Relaxed structures from a DFT study of interstitial N at the coincidence interface of Al3Sc(111) with N-terminated wurtzite AlN(000-1)

They can include metastable forms and reference structures, such as a clean host or a free molecule. Learned potentials proposed many of the starting structures, and made any amorphous part.

A slab (Al133N53Sc27, net moment 6.4 μB), relaxed in r2SCAN with the first 42 atoms held:
213
Lattice="11.5584 0 0 -5.7792 10.0099 0 0 0 37.7" pbc="T T F"
N 8.093 0.797 13.529
N -0.288 1.554 13.53
Al 9.463 2.091 13.466
N 9.018 3.924 13.533
N 5.02 0.044 13.587
N 2.839 2.342 13.647
N 5.932 3.157 13.574
N 0.586 4.606 13.583
N 3.678 5.422 13.57
N 6.767 6.238 13.65
N -1.651 6.96 13.588
N 1.432 7.695 13.643
N 4.521 8.515 13.576
N -3.883 9.276 13.588
Al 3.24 0.523 14.183
Al 6.345 1.363 14.18
Al 1.031 2.829 14.208
Al 4.173 3.673 14.19
Al 7.252 4.425 14.202
Al -1.172 5.153 14.186
Al 1.919 5.875 14.188
Al 4.947 6.727 14.184
Al -3.413 7.491 14.183
Al -0.34 8.261 14.179
Al 2.761 9.023 14.195
Al 5.872 9.765 14.184
Al -2.12 7.066 16.731
Al -3.563 9.593 16.725
Al -0.656 9.577 16.728
Al 6.552 2.018 16.8
Al 0.74 2.106 16.828
Sc 3.612 2.074 16.824
Al 5.075 4.538 16.765
Al 7.989 4.525 16.83
Al -0.712 4.599 16.801
Al 2.209 4.629 16.763
Sc 6.587 7.032 16.822
Sc 0.801 7.121 16.827
Al 3.72 7.064 16.758
Al 2.271 9.589 16.826
Al 5.16 9.605 16.795
Sc 9.444 2.069 16.915
N 3.24 0.551 6.542
N 4.124 3.631 6.534
N 1.892 5.927 6.54
N 5.008 6.716 6.501
N -3.433 7.481 6.542
N -0.328 8.248 6.52
N 6.351 1.312 6.553
N 0.998 2.846 6.589
N 7.237 4.399 6.554
N -1.214 5.17 6.566
N 2.786 9.017 6.56
N 5.895 9.795 6.614
Al 5.07 0.016 6.835
N 9.461 2.09 6.814
Al 0.519 4.604 6.849
Al -1.601 6.952 6.843
Al 4.616 8.488 6.845
Al 8.087 0.833 6.873
Al -0.296 1.562 6.859
Al 2.733 2.363 6.863
Al 5.918 3.053 6.857
Al 9.06 3.909 6.875
Al 3.721 5.473 6.853
Al 6.728 6.217 6.851
Al 1.393 7.744 6.859
Al -3.929 9.295 6.877
N 4.981 0.037 8.81
Al 9.453 2.083 8.833
N 2.842 2.329 8.798
N 5.895 3.166 8.797
N 0.59 4.684 8.816
N 3.657 5.402 8.799
N 6.806 6.215 8.793
N -1.682 6.985 8.814
N 1.465 7.715 8.797
N 4.523 8.494 8.816
N -3.842 9.263 8.815
N 8.104 0.757 8.889
N 8.976 3.917 8.888
N -0.307 1.581 8.964
Al 6.318 1.326 9.182
Al 1.042 2.874 9.186
Al -1.202 5.192 9.195
Al 5.001 6.709 9.203
Al -0.334 8.254 9.205
Al 5.893 9.767 9.173
Al 3.244 0.541 9.295
Al 4.125 3.63 9.287
Al 7.218 4.434 9.29
Al 1.899 5.936 9.291
Al -3.424 7.479 9.295
Al 2.779 8.988 9.296
N 6.309 1.343 11.149
N 3.227 0.55 11.217
N 1.07 2.87 11.162
N 4.128 3.632 11.203
N 7.208 4.443 11.202
N -1.182 5.19 11.159
N 1.904 5.939 11.21
N 5.007 6.704 11.169
N -3.436 7.475 11.218
N -0.317 8.253 11.18
N 2.762 8.981 11.209
N 5.908 9.738 11.151
Al 8.073 0.78 11.543
Al -0.273 1.557 11.462
N 9.448 2.096 11.456
Al 5.015 0.04 11.64
Al 9.009 3.947 11.551
Al 0.578 4.636 11.643
Al -1.644 6.965 11.643
Al 4.556 8.501 11.639
Al 2.809 2.349 11.678
Al 5.908 3.131 11.656
Al 3.682 5.429 11.652
Al 6.768 6.224 11.681
Al 1.436 7.714 11.678
Al -3.891 9.273 11.657
Al 5.121 7.924 19.149
Sc 0.805 0.43 19.222
Al 3.676 0.388 19.17
Sc 6.566 0.367 19.221
Al 9.47 0.385 19.202
Al -0.663 2.931 19.205
Al 2.207 2.934 19.171
Al 5.118 2.895 19.152
Al 7.975 2.896 19.203
Sc -2.148 5.419 19.224
Al 0.766 5.408 19.151
Sc 3.669 5.409 19.224
Al 6.543 5.381 19.172
Al -3.547 7.926 19.171
Al -0.684 7.913 19.168
Al 2.255 7.91 19.17
Sc 0.782 3.753 21.547
Al -0.653 1.238 21.567
Al 2.227 1.244 21.561
Al 5.114 1.232 21.559
Al 8.003 1.232 21.565
Al -2.116 3.747 21.567
Al 3.667 3.744 21.56
Sc 6.548 3.732 21.556
Al -3.558 6.239 21.561
Al -0.67 6.245 21.552
Al 2.234 6.242 21.556
Al 5.116 6.239 21.559
Al -4.994 8.749 21.556
Sc -2.108 8.745 21.559
Al 0.783 8.742 21.555
Sc 3.677 8.739 21.55
Al 0.781 2.074 23.919
Sc 3.676 2.073 23.932
Al 6.567 2.075 23.943
Sc 9.45 2.077 23.926
Al -0.666 4.575 23.921
Al 2.232 4.577 23.918
Al 5.117 4.575 23.92
Al 7.998 4.566 23.936
Al -2.11 7.072 23.919
Sc 0.778 7.08 23.91
Al 3.679 7.065 23.91
Sc 6.572 7.072 23.924
Al -3.558 9.581 23.919
Al -0.657 9.586 23.933
Al 2.225 9.583 23.926
Al 5.116 9.58 23.918
Al 2.233 7.904 26.247
Sc 0.768 0.399 26.279
Al 3.673 0.384 26.294
Sc 6.596 0.417 26.299
Al 9.462 0.417 26.268
Al -0.689 2.909 26.299
Al 2.231 2.896 26.286
Al 5.154 2.915 26.307
Sc -2.111 5.407 26.274
Al 0.784 5.423 26.263
Sc 3.679 5.406 26.296
Al 6.573 5.386 26.311
Al -3.531 7.914 26.313
Al -0.672 7.928 26.285
Al 5.142 7.888 26.265
Al 8.031 2.899 26.352
Al 5.001 1.306 28.537
Al 0.805 8.656 28.533
Sc 0.804 3.774 28.569
Al -0.658 6.235 28.637
Al -4.952 8.732 28.628
Sc 3.693 8.728 28.587
Al 2.179 1.243 28.689
Al -0.597 1.323 28.713
Al 3.683 3.786 28.704
Al -3.565 6.228 28.665
Al 2.252 6.239 28.679
Al 5.115 6.204 28.688
Sc 6.569 3.705 28.78
Al -2.09 3.777 28.763
Sc -2.07 8.762 28.777
Al 8.08 1.236 29.172
N 9.672 0.476 29.79
Al 5.942 0.078 30.641
Sc 3.773 2.054 30.988
Al -0.479 4.558 31.04
Al -2.143 6.678 30.957
Al 3.671 7 31.021
Sc 6.528 7.113 30.994
Sc 0.75 7.174 30.97
Al 5.015 9.606 30.984
Al 0.875 2.181 31.08
Al 2.257 4.611 31.111
Al 4.958 4.674 31.103
Al -3.85 9.737 31.075

A slab (Al133N53Sc27, net moment 6.4 μB), relaxed in r2SCAN with the first 42 atoms held:
213
Lattice="11.5584 0 0 -5.7792 10.0099 0 0 0 37.7" pbc="T T F"
N 8.093 0.797 13.529
N -0.288 1.554 13.53
Al 9.463 2.091 13.466
N 9.018 3.924 13.533
N 5.02 0.044 13.587
N 2.839 2.342 13.647
N 5.932 3.157 13.574
N 0.586 4.606 13.583
N 3.678 5.422 13.57
N 6.767 6.238 13.65
N -1.651 6.96 13.588
N 1.432 7.695 13.643
N 4.521 8.515 13.576
N -3.883 9.276 13.588
Al 3.24 0.523 14.183
Al 6.345 1.363 14.18
Al 1.031 2.829 14.208
Al 4.173 3.673 14.19
Al 7.252 4.425 14.202
Al -1.172 5.153 14.186
Al 1.919 5.875 14.188
Al 4.947 6.727 14.184
Al -3.413 7.491 14.183
Al -0.34 8.261 14.179
Al 2.761 9.023 14.195
Al 5.872 9.765 14.184
Al -2.12 7.066 16.731
Al -3.563 9.593 16.725
Al -0.656 9.577 16.728
Al 6.552 2.018 16.8
Al 0.74 2.106 16.828
Sc 3.612 2.074 16.824
Al 5.075 4.538 16.765
Al 7.989 4.525 16.83
Al -0.712 4.599 16.801
Al 2.209 4.629 16.763
Sc 6.587 7.032 16.822
Sc 0.801 7.121 16.827
Al 3.72 7.064 16.758
Al 2.271 9.589 16.826
Al 5.16 9.605 16.795
Sc 9.444 2.069 16.915
N 3.24 0.551 6.542
N 4.124 3.631 6.534
N 1.892 5.927 6.54
N 5.008 6.716 6.501
N -3.433 7.481 6.542
N -0.328 8.249 6.52
N 6.351 1.312 6.553
N 0.997 2.846 6.593
N 7.237 4.399 6.554
N -1.214 5.17 6.566
N 2.786 9.017 6.56
N 5.894 9.795 6.618
Al 5.069 0.016 6.836
N 9.461 2.09 6.814
Al -1.601 6.952 6.843
Al 4.615 8.488 6.846
Al 8.087 0.833 6.874
Al -0.297 1.562 6.86
Al 2.733 2.363 6.864
Al 5.917 3.054 6.857
Al 9.06 3.91 6.875
Al 0.518 4.605 6.85
Al 3.72 5.474 6.853
Al 6.728 6.217 6.851
Al 1.393 7.745 6.859
Al -3.929 9.295 6.878
N 4.981 0.037 8.81
Al 9.452 2.083 8.833
N 2.843 2.329 8.799
N 5.895 3.166 8.798
N 0.59 4.685 8.816
N 3.657 5.402 8.8
N 6.806 6.215 8.793
N -1.682 6.985 8.814
N 1.465 7.715 8.797
N 4.522 8.493 8.817
N -3.842 9.263 8.815
N 8.103 0.757 8.888
N 8.976 3.917 8.888
N -0.309 1.581 8.969
Al 6.318 1.326 9.183
Al 1.042 2.875 9.184
Al -1.202 5.192 9.195
Al 5 6.709 9.204
Al -0.334 8.254 9.206
Al 5.893 9.766 9.171
Al 3.244 0.541 9.296
Al 4.125 3.63 9.287
Al 7.218 4.434 9.29
Al 1.899 5.936 9.291
Al -3.424 7.479 9.295
Al 2.778 8.988 9.296
N 6.309 1.343 11.149
N 3.227 0.55 11.218
N 1.07 2.87 11.162
N 4.128 3.632 11.204
N 7.208 4.443 11.202
N -1.182 5.19 11.159
N 1.904 5.94 11.21
N 5.007 6.704 11.169
N -3.436 7.474 11.218
N -0.318 8.253 11.18
N 2.762 8.982 11.21
N 5.908 9.738 11.15
Al 8.073 0.78 11.544
Al -0.274 1.557 11.456
N 9.447 2.096 11.456
Al 5.014 0.041 11.64
Al 9.009 3.948 11.551
Al 0.578 4.635 11.643
Al -1.644 6.965 11.643
Al 4.556 8.501 11.639
Al 2.809 2.349 11.678
Al 5.908 3.131 11.657
Al 3.682 5.429 11.652
Al 6.768 6.224 11.681
Al 1.435 7.714 11.678
Al -3.892 9.273 11.656
Al 0.766 5.408 19.15
Sc 0.805 0.429 19.225
Al 3.675 0.388 19.168
Sc 6.567 0.367 19.218
Al 9.471 0.386 19.205
Al -0.662 2.93 19.206
Al 2.207 2.932 19.17
Al 5.118 2.893 19.155
Al 7.975 2.895 19.206
Sc -2.148 5.418 19.222
Sc 3.669 5.409 19.22
Al 6.542 5.38 19.173
Al -3.548 7.926 19.169
Al -0.684 7.912 19.166
Al 2.256 7.91 19.17
Al 5.12 7.924 19.15
Al -0.667 6.245 21.544
Al -0.653 1.238 21.576
Al 2.225 1.243 21.559
Al 5.115 1.233 21.555
Al 8.005 1.232 21.571
Al -2.115 3.742 21.569
Al 3.668 3.741 21.554
Sc 6.548 3.731 21.561
Sc 0.783 3.75 21.55
Al -3.562 6.241 21.557
Al 2.235 6.241 21.551
Al 5.116 6.238 21.557
Sc -2.106 8.748 21.551
Al 0.785 8.743 21.551
Sc 3.677 8.739 21.556
Al -4.994 8.751 21.561
Al 0.777 2.067 23.933
Sc 3.672 2.075 23.927
Al 6.561 2.083 23.95
Al -0.658 4.566 23.914
Al 2.231 4.569 23.914
Al 5.107 4.574 23.914
Al 7.994 4.567 23.925
Al -2.107 7.076 23.896
Sc 0.786 7.074 23.9
Al 3.679 7.069 23.91
Sc 6.562 7.069 23.934
Al -3.56 9.587 23.909
Al -0.661 9.589 23.921
Al 2.228 9.586 23.931
Al 5.118 9.582 23.925
Sc 9.446 2.077 23.956
Sc -2.084 5.401 26.223
Al -3.516 7.95 26.244
Sc 0.776 0.394 26.299
Al 3.668 0.396 26.289
Sc 6.575 0.418 26.271
Al 9.455 0.424 26.336
Al -0.671 2.889 26.331
Al 2.234 2.883 26.318
Al 5.139 2.931 26.322
Al 0.799 5.386 26.256
Sc 3.663 5.4 26.267
Al 6.558 5.365 26.309
Al -0.663 7.921 26.251
Al 2.232 7.904 26.264
Al 5.118 7.901 26.304
Al 8.003 2.934 26.404
Al -3.545 6.289 28.427
Al 5.025 1.296 28.526
Al -0.584 6.249 28.5
Al 0.793 8.622 28.492
Sc 0.771 3.72 28.645
Al 5.048 6.219 28.638
Al 2.183 1.176 28.721
Al 8.124 1.357 28.731
Al 3.66 3.751 28.721
Al 2.247 6.21 28.653
Al -4.974 8.683 28.667
Sc 3.627 8.751 28.655
Sc -2.043 8.737 28.764
Al -0.675 1.205 28.861
Sc 6.589 3.805 28.994
Al -2.134 3.873 28.982
N 8.133 5.106 29.961
Al 6.395 0.261 30.539
Al -2.029 6.166 30.762
Sc 6.723 6.65 30.849
Sc 0.712 7.069 30.906
Sc 3.809 1.904 30.99
Al 3.718 6.993 31.008
Al 5.262 9.346 30.96
Al 0.822 1.888 31.142
Al 2.275 4.567 31.11
Al -3.68 9.474 31.134
Al 4.837 4.577 31.221
Al -0.278 4.295 31.387

A slab (Al133N53Sc27, net moment 6.4 μB), relaxed in r2SCAN with the first 42 atoms held:
213
Lattice="11.5584 0 0 -5.7792 10.0099 0 0 0 37.7" pbc="T T F"
N 8.093 0.797 13.529
N -0.288 1.554 13.53
Al 9.463 2.091 13.466
N 9.018 3.924 13.533
N 5.02 0.044 13.587
N 2.839 2.342 13.647
N 5.932 3.157 13.574
N 0.586 4.606 13.583
N 3.678 5.422 13.57
N 6.767 6.238 13.65
N -1.651 6.96 13.588
N 1.432 7.695 13.643
N 4.521 8.515 13.576
N -3.883 9.276 13.588
Al 3.24 0.523 14.183
Al 6.345 1.363 14.18
Al 1.031 2.829 14.208
Al 4.173 3.673 14.19
Al 7.252 4.425 14.202
Al -1.172 5.153 14.186
Al 1.919 5.875 14.188
Al 4.947 6.727 14.184
Al -3.413 7.491 14.183
Al -0.34 8.261 14.179
Al 2.761 9.023 14.195
Al 5.872 9.765 14.184
Al -2.12 7.066 16.731
Al -3.563 9.593 16.725
Al -0.656 9.577 16.728
Al 6.552 2.018 16.8
Al 0.74 2.106 16.828
Sc 3.612 2.074 16.824
Al 5.075 4.538 16.765
Al 7.989 4.525 16.83
Al -0.712 4.599 16.801
Al 2.209 4.629 16.763
Sc 6.587 7.032 16.822
Sc 0.801 7.121 16.827
Al 3.72 7.064 16.758
Al 2.271 9.589 16.826
Al 5.16 9.605 16.795
Sc 9.444 2.069 16.915
N 3.24 0.551 6.542
N 4.124 3.631 6.534
N 1.892 5.927 6.54
N 5.008 6.716 6.501
N -3.433 7.481 6.542
N -0.328 8.248 6.52
N 6.351 1.312 6.553
N 0.998 2.846 6.59
N 7.237 4.399 6.554
N -1.214 5.17 6.566
N 2.786 9.017 6.56
N 5.895 9.795 6.616
Al 5.07 0.016 6.836
N 9.461 2.089 6.814
Al 0.518 4.604 6.85
Al -1.601 6.952 6.843
Al 4.616 8.488 6.845
Al 8.087 0.833 6.873
Al -0.296 1.562 6.859
Al 2.733 2.362 6.863
Al 5.918 3.053 6.857
Al 9.06 3.909 6.875
Al 3.72 5.473 6.853
Al 6.728 6.217 6.851
Al 1.393 7.744 6.859
Al -3.929 9.295 6.878
N 4.981 0.037 8.81
Al 9.452 2.083 8.833
N 2.843 2.329 8.798
N 5.895 3.166 8.797
N 0.59 4.684 8.816
N 3.657 5.402 8.8
N 6.806 6.215 8.793
N -1.682 6.985 8.814
N 1.465 7.715 8.797
N 4.523 8.494 8.816
N -3.842 9.263 8.815
N 8.104 0.757 8.889
N 8.976 3.917 8.889
N -0.308 1.581 8.967
Al 6.319 1.326 9.183
Al 1.042 2.874 9.185
Al -1.202 5.192 9.195
Al 5 6.709 9.203
Al -0.334 8.254 9.205
Al 5.893 9.766 9.172
Al 3.244 0.541 9.296
Al 4.125 3.63 9.287
Al 7.218 4.434 9.29
Al 1.899 5.936 9.291
Al -3.424 7.479 9.295
Al 2.779 8.988 9.296
N 6.309 1.343 11.149
N 3.227 0.55 11.218
N 1.07 2.87 11.162
N 4.128 3.632 11.204
N 7.208 4.443 11.202
N -1.182 5.19 11.159
N 1.904 5.939 11.21
N 5.007 6.704 11.169
N -3.436 7.475 11.218
N -0.317 8.253 11.18
N 2.762 8.981 11.21
N 5.909 9.738 11.151
Al 8.073 0.78 11.544
Al -0.274 1.557 11.459
N 9.448 2.096 11.456
Al 5.015 0.04 11.64
Al 9.009 3.947 11.551
Al 0.578 4.636 11.643
Al -1.644 6.965 11.643
Al 4.556 8.501 11.639
Al 2.809 2.349 11.678
Al 5.908 3.131 11.656
Al 3.682 5.429 11.652
Al 6.768 6.224 11.681
Al 1.436 7.714 11.678
Al -3.891 9.273 11.657
Al 5.12 2.895 19.15
Sc 0.805 0.429 19.225
Al 3.675 0.387 19.167
Sc 6.568 0.367 19.22
Al 9.472 0.385 19.203
Al -0.663 2.932 19.206
Al 2.205 2.934 19.169
Al 7.977 2.897 19.205
Sc -2.149 5.419 19.226
Al 0.765 5.408 19.151
Sc 3.67 5.409 19.225
Al 6.543 5.382 19.172
Al -3.547 7.926 19.17
Al -0.683 7.911 19.167
Al 2.256 7.909 19.169
Al 5.122 7.924 19.151
Al 5.113 1.233 21.546
Sc -2.107 8.746 21.55
Al 0.785 8.739 21.548
Al -0.653 1.236 21.572
Al 2.223 1.24 21.56
Al 8.007 1.232 21.565
Al -2.115 3.748 21.571
Al 3.667 3.746 21.555
Sc 6.548 3.734 21.553
Sc 0.781 3.751 21.552
Al -3.561 6.243 21.568
Al -0.673 6.244 21.553
Al 2.234 6.242 21.555
Al 5.118 6.24 21.566
Al -4.993 8.749 21.567
Sc 3.679 8.739 21.551
Al 0.784 2.066 23.931
Sc 3.675 2.072 23.906
Al 6.563 2.083 23.927
Sc 9.454 2.072 23.937
Al -0.666 4.575 23.93
Al 2.237 4.581 23.915
Al 5.118 4.579 23.918
Al 8.004 4.57 23.931
Al -2.112 7.073 23.922
Sc 0.782 7.081 23.902
Al 3.682 7.073 23.914
Al -3.562 9.581 23.924
Al -0.663 9.583 23.909
Al 2.234 9.581 23.923
Al 5.123 9.583 23.928
Sc 6.564 7.073 23.955
Sc 6.555 0.412 26.242
Al 0.8 5.435 26.245
Sc 0.754 0.417 26.327
Al 3.651 0.389 26.26
Al 9.438 0.417 26.304
Al -0.692 2.895 26.324
Al 2.257 2.892 26.258
Al 5.127 2.926 26.273
Al 7.996 2.901 26.308
Sc -2.091 5.386 26.3
Sc 3.686 5.418 26.297
Al 6.584 5.372 26.318
Al -3.536 7.91 26.315
Al -0.679 7.913 26.257
Al 2.242 7.92 26.258
Al 5.119 7.926 26.314
Al 5.008 1.31 28.503
Sc 0.85 3.767 28.536
Al 0.796 8.664 28.49
Al -0.634 6.28 28.612
Al 2.197 1.215 28.678
Al 8.062 1.29 28.652
Al 3.692 3.79 28.691
Al -3.513 6.193 28.684
Al 5.123 6.221 28.696
Al 2.266 6.262 28.669
Al -4.969 8.733 28.686
Sc -2.061 8.78 28.702
Sc 3.66 8.764 28.66
Al -2.084 3.689 28.839
Sc 6.552 3.709 28.764
Al -0.733 1.275 28.942
N -0.662 3.013 30.052
Al 6.333 0.298 30.548
Al -2.094 6.802 30.914
Sc 0.776 7.22 30.937
Sc 3.736 2.025 30.957
Al 0.822 2.074 31.017
Al -0.427 4.664 30.998
Al 3.719 7.014 31.024
Sc 6.629 6.965 31.01
Al 5.259 9.467 30.986
Al 2.268 4.606 31.139
Al 4.946 4.636 31.119
Al -3.658 9.605 31.13

A slab (Al133N53Sc27, net moment 3.5 μB), relaxed in r2SCAN with the first 42 atoms held:
213
Lattice="11.5584 0 0 -5.7792 10.0099 0 0 0 37.7" pbc="T T F"
N 8.093 0.797 13.529
N -0.288 1.554 13.53
Al 9.463 2.091 13.466
N 9.018 3.924 13.533
N 5.02 0.044 13.587
N 2.839 2.342 13.647
N 5.932 3.157 13.574
N 0.586 4.606 13.583
N 3.678 5.422 13.57
N 6.767 6.238 13.65
N -1.651 6.96 13.588
N 1.432 7.695 13.643
N 4.521 8.515 13.576
N -3.883 9.276 13.588
Al 3.24 0.523 14.183
Al 6.345 1.363 14.18
Al 1.031 2.829 14.208
Al 4.173 3.673 14.19
Al 7.252 4.425 14.202
Al -1.172 5.153 14.186
Al 1.919 5.875 14.188
Al 4.947 6.727 14.184
Al -3.413 7.491 14.183
Al -0.34 8.261 14.179
Al 2.761 9.023 14.195
Al 5.872 9.765 14.184
Al -2.12 7.066 16.731
Al -3.563 9.593 16.725
Al -0.656 9.577 16.728
Al 6.552 2.018 16.8
Al 0.74 2.106 16.828
Sc 3.612 2.074 16.824
Al 5.075 4.538 16.765
Al 7.989 4.525 16.83
Al -0.712 4.599 16.801
Al 2.209 4.629 16.763
Sc 6.587 7.032 16.822
Sc 0.801 7.121 16.827
Al 3.72 7.064 16.758
Al 2.271 9.589 16.826
Al 5.16 9.605 16.795
Sc 9.444 2.069 16.915
N 3.259 0.528 4.053
N 3.28 0.519 5.147
N 6.382 1.337 6.478
N 0.969 2.87 6.503
N 4.157 3.668 6.457
N 1.917 5.891 6.546
N 5.031 6.742 6.546
N -3.433 7.442 6.484
N -0.311 8.201 6.465
N 5.846 9.803 6.527
N 7.233 4.381 6.562
N -1.233 5.186 6.581
N 2.748 9.02 6.56
N 9.477 2.102 6.81
Al 5.857 3.071 6.829
Al 0.491 4.62 6.844
Al 3.773 5.436 6.83
Al 6.785 6.217 6.833
Al -1.67 6.979 6.823
Al 4.569 8.505 6.847
Al 8.115 0.86 6.851
Al -0.283 1.569 6.854
Al 2.693 2.772 6.917
Al 9.05 3.912 6.886
Al 1.403 7.692 6.854
Al -4.181 8.989 6.928
Al -0.372 9.921 6.911
N 4.979 0.043 8.744
N 2.819 2.316 8.742
Al 9.458 2.086 8.83
N 5.923 3.143 8.8
N 0.595 4.671 8.813
N 3.656 5.425 8.809
N 6.788 6.19 8.808
N -1.653 6.977 8.83
N 1.465 7.714 8.795
N 4.531 8.511 8.818
N -3.856 9.292 8.76
N 8.1 0.759 8.873
N -0.301 1.581 8.932
N 8.985 3.918 8.896
Al 6.331 1.347 9.218
Al 1.027 2.864 9.228
Al 4.148 3.636 9.224
Al -1.195 5.194 9.208
Al 5.002 6.71 9.204
Al -3.416 7.461 9.224
Al -0.333 8.232 9.226
Al 5.884 9.788 9.219
Al 3.231 0.548 9.269
Al 7.217 4.424 9.295
Al 1.906 5.934 9.293
Al 2.778 8.99 9.293
N 3.233 0.549 11.188
N 6.308 1.332 11.156
N 1.071 2.864 11.173
N 4.127 3.626 11.172
N 7.212 4.438 11.21
N -1.178 5.186 11.168
N 1.9 5.939 11.212
N 5.006 6.711 11.176
N -3.436 7.483 11.184
N -0.315 8.264 11.18
N 2.764 8.983 11.207
N 5.913 9.745 11.162
Al -0.269 1.557 11.511
N 9.453 2.091 11.457
Al 8.076 0.775 11.556
Al 5.904 3.134 11.65
Al 9.01 3.946 11.553
Al 3.684 5.426 11.639
Al -1.65 6.966 11.629
Al 4.555 8.498 11.644
Al 5.013 0.04 11.658
Al 2.819 2.351 11.679
Al 0.578 4.639 11.652
Al 6.772 6.228 11.662
Al 1.438 7.714 11.682
Al -3.883 9.267 11.657
Sc 0.806 0.428 19.222
Al 3.676 0.388 19.168
Sc 6.567 0.367 19.219
Al 9.471 0.384 19.202
Al -0.662 2.931 19.205
Al 2.207 2.933 19.17
Al 5.119 2.895 19.151
Al 7.976 2.896 19.205
Sc -2.147 5.419 19.224
Al 0.766 5.409 19.151
Sc 3.67 5.41 19.224
Al 6.544 5.381 19.172
Al -3.547 7.925 19.17
Al -0.683 7.912 19.166
Al 2.255 7.909 19.17
Al 5.122 7.923 19.151
Al 5.113 1.232 21.549
Sc 0.782 3.752 21.55
Sc -2.107 8.744 21.549
Al -0.653 1.238 21.568
Al 2.225 1.242 21.558
Al 8.005 1.233 21.564
Al -2.115 3.748 21.57
Al 3.666 3.745 21.557
Sc 6.548 3.733 21.556
Al -3.56 6.24 21.564
Al -0.671 6.244 21.554
Al 2.234 6.241 21.557
Al 5.117 6.239 21.563
Al -4.993 8.748 21.56
Al 0.785 8.74 21.552
Sc 3.677 8.739 21.551
Al 0.78 2.071 23.92
Sc 3.671 2.074 23.915
Al 6.564 2.081 23.931
Sc 9.452 2.074 23.933
Al -0.664 4.571 23.931
Al 2.229 4.577 23.922
Al 5.114 4.578 23.922
Al 8.003 4.572 23.93
Al -2.111 7.071 23.918
Sc 0.784 7.077 23.911
Al 3.68 7.07 23.915
Sc 6.564 7.073 23.942
Al -3.557 9.578 23.91
Al -0.659 9.583 23.912
Al 2.231 9.583 23.923
Al 5.12 9.581 23.919
Sc 0.781 0.395 26.278
Al 3.666 0.386 26.254
Sc 6.569 0.419 26.253
Al 9.463 0.417 26.311
Al -0.681 2.895 26.318
Al 2.234 2.894 26.289
Al 5.126 2.93 26.283
Al 8.002 2.917 26.326
Sc -2.106 5.403 26.288
Al 0.786 5.419 26.278
Sc 3.675 5.414 26.297
Al 6.568 5.382 26.317
Al -3.541 7.906 26.307
Al -0.671 7.915 26.257
Al 2.243 7.915 26.265
Al 5.121 7.911 26.305
Al 4.998 1.309 28.487
Al 0.79 8.654 28.481
Sc 0.795 3.745 28.6
Al -0.645 6.255 28.639
Al 2.194 1.215 28.686
Al 8.142 1.334 28.684
Al 3.662 3.787 28.709
Al -3.539 6.205 28.68
Al 2.247 6.241 28.684
Al 5.109 6.225 28.693
Al -4.975 8.747 28.669
Sc 3.659 8.747 28.654
Sc -2.056 8.77 28.683
Al -0.659 1.234 28.785
Al -2.08 3.737 28.8
Sc 6.536 3.712 28.787
Al 6.392 0.341 30.502
Sc 3.808 2 30.959
Al -0.468 4.676 31.025
Al -2.127 6.826 30.953
Al 3.699 7.025 31.029
Sc 6.578 6.995 31.009
Sc 0.783 7.275 30.951
Al 5.254 9.571 30.976
Al 0.847 2.034 31.054
Al 4.91 4.648 31.139
Al -3.65 9.583 31.084
Al 2.225 4.589 31.155
